Simulation summary

Calculations on AgPbSeF in P4/nmm, no. 129 with DFT-r2SCAN yield a volume of 20 A^3/atom.
With r2SCAN0, we obtain for Rb3ReO4 in Imm2, no. 44 (-1.2% uniaxial strain along [001]) a calculated band-gap energy of 4.1 eV.
Calculations on MnFe3Co3Pt in P4mm (-2% biaxial strain in the (001) plane) with PBEsol+DMFT (remark: not the ground state) yield a largest lasting magnetic moment of any d shell in the paramagnetic regime of 3.123 μ_B and a max. instantaneous d moment of 3.398 μ_B.
Calculations on MgZn3Hg2Te6 in C2 with DFT-r2SCAN yield a formation enthalpy of -0.5 eV/atom.
With MACE-MPA-0 (machine-learned potential), we obtain for Ba3ZnO4 in Amm2 a volume of 23 A^3/atom.
Calculations on V3NiS6 in R-3, no. 148 with DFT-HSE06 (remark: doubtful) yield a maximum local spin moment of 1.730 μ_B.
Calculations on HfTiO4 in Cmmm, no. 65 with DD-PBE0 yield a calculated band-gap energy of 3.7 eV. In experiments on HfTiO4 (orthorhombic, Pbcn), the optical gap is 3.42 eV (film, annealed, indirect allowed transition, XPS Hf:Ti 0.38:0.62, optical absorption).
With TM, we obtain for Ti2Co3Al in P4/mmm, no. 123 a formation enthalpy of -0.5 eV/atom.
With DFT-HSE06, we obtain for CdMg4S2Se3 in Imm2 a calculated band-gap energy of 3.1 eV.
Calculations on Ca3SbBrCl2 in P4/mmm, no. 123 with DFT (LDA) yield a calculated lowest direct bandgap of 1.560 eV.
Calculations on LuHBrI in P-3m1 with rev-vdW-DF2 yield a volume of 23 A^3/atom.
With SevenNet-l3i5 (machine-learned potential), we obtain for Cu2CoAl3 in P4/mmm, no. 123 (remark: doubtful: it relaxed to a cell whose proportions differ from the given one's by over 8%) a formation enthalpy of -0.4 eV/atom.
With PET-OMAD-S (machine-learned potential), we obtain for Ge3Sn4 in P-3m1, no. 164 a formation enthalpy of 0.1 eV/atom.
Calculations on LiSc2Ni in P4/mmm, no. 123 with MACE-MPA-0 (machine-learned potential) yield a shear modulus (VRH average) of 16.01 GPa, a modulus of elasticity (Hill average) of 41.28 GPa, a C11 of 103.1 GPa, a C12 of 36.00 GPa, a C13 of 35.46 GPa and a C33 of 23.04 GPa.
Calculations on VSeS in Pm, no. 6 (no spin) with v2-sregTM yield a density of states N(E) averaged over approximately E_F ± 0.4 eV of 0.689 states/eV per atom.
With DFT-r2SCAN, we obtain for Hf2CoSi2 in C2/m, no. 12 (-1.5% biaxial strain in the (001) plane) (remark: doubtful) an E_strained − E_unstrained of 8.396 meV per atom.